DFT results

1. ZnSc2O4 (Fd-3m): r2SCAN vibrational free energy (50 K) 66 meV/atom, vibrational free energy (100 K) 65 meV/atom, vibrational free energy (200 K) 58 meV/atom, vibrational free energy (298 K) 43 meV/atom, vibrational free energy (600 K) -37 meV/atom, vibrational free energy (1000 K) -200 meV/atom
2. rhombohedral MgAl10O16 (R3m): r2SCAN vibrational free energy (50 K) 92 meV/atom, vibrational free energy (100 K) 91 meV/atom, vibrational free energy (200 K) 88 meV/atom, vibrational free energy (298 K) 79 meV/atom, vibrational free energy (600 K) 22 meV/atom, vibrational free energy (1000 K) -106 meV/atom
3. orthorhombic Cr2F7 (Imma): r2SCAN+U vibrational free energy (50 K) 62 meV/atom, vibrational free energy (100 K) 60 meV/atom, vibrational free energy (200 K) 49 meV/atom, vibrational free energy (298 K) 31 meV/atom, vibrational free energy (600 K) -63 meV/atom, vibrational free energy (1000 K) -242 meV/atom
4. Ca4IrO6 (R-3c): r2SCAN vibrational free energy (50 K) 57 meV/atom, vibrational free energy (100 K) 55 meV/atom, vibrational free energy (200 K) 46 meV/atom, vibrational free energy (298 K) 28 meV/atom, vibrational free energy (600 K) -64 meV/atom, vibrational free energy (1000 K) -244 meV/atom
5. tetragonal CsCd4P3 (P4/mmm): r2SCAN+rVV10 vibrational free energy (50 K) 23 meV/atom, vibrational free energy (100 K) 16 meV/atom, vibrational free energy (200 K) -11 meV/atom, vibrational free energy (298 K) -49 meV/atom, vibrational free energy (600 K) -210 meV/atom, vibrational free energy (1000 K) -483 meV/atom
6. orthorhombic diuranium oxide phosphate (U2O(PO4)2) (Cmce): r2SCAN+U vibrational free energy (50 K) 81 meV/atom, vibrational free energy (100 K) 79 meV/atom, vibrational free energy (200 K) 68 meV/atom, vibrational free energy (298 K) 50 meV/atom, vibrational free energy (600 K) -37 meV/atom, vibrational free energy (1000 K) -206 meV/atom
7. olivine-type lithium lutetium silicate: r2SCAN vibrational free energy (50 K) 78 meV/atom, vibrational free energy (100 K) 76 meV/atom, vibrational free energy (200 K) 68 meV/atom, vibrational free energy (298 K) 53 meV/atom, vibrational free energy (600 K) -28 meV/atom, vibrational free energy (1000 K) -188 meV/atom
8. monoclinic Tl2HfSe3 (P21/m): r2SCAN+rVV10 vibrational free energy (50 K) 16 meV/atom, vibrational free energy (100 K) 7 meV/atom, vibrational free energy (200 K) -26 meV/atom, vibrational free energy (298 K) -70 meV/atom, vibrational free energy (600 K) -251 meV/atom, vibrational free energy (1000 K) -551 meV/atom
9. triclinic Ca2TiSnSi2O10 (P-1): r2SCAN vibrational free energy (50 K) 80 meV/atom, vibrational free energy (100 K) 79 meV/atom, vibrational free energy (200 K) 72 meV/atom, vibrational free energy (298 K) 58 meV/atom, vibrational free energy (600 K) -18 meV/atom, vibrational free energy (1000 K) -172 meV/atom
10. rhombohedral YNiAl4Ge2 (R-3m): r2SCAN vibrational free energy (50 K) 41 meV/atom, vibrational free energy (100 K) 39 meV/atom, vibrational free energy (200 K) 25 meV/atom, vibrational free energy (298 K) 2 meV/atom, vibrational free energy (600 K) -110 meV/atom, vibrational free energy (1000 K) -318 meV/atom
11. rhombohedral Sr4Ca3MnO8 (R-3m): r2SCAN+U vibrational free energy (50 K) 46 meV/atom, vibrational free energy (100 K) 44 meV/atom, vibrational free energy (200 K) 31 meV/atom, vibrational free energy (298 K) 10 meV/atom, vibrational free energy (600 K) -97 meV/atom, vibrational free energy (1000 K) -297 meV/atom
12. tetragonal ordered ZnTe0.5Se0.5 (P-4m2): r2SCAN+rVV10 vibrational free energy (50 K) 25 meV/atom, vibrational free energy (100 K) 20 meV/atom, vibrational free energy (200 K) -4 meV/atom, vibrational free energy (298 K) -38 meV/atom, vibrational free energy (600 K) -188 meV/atom, vibrational free energy (1000 K) -446 meV/atom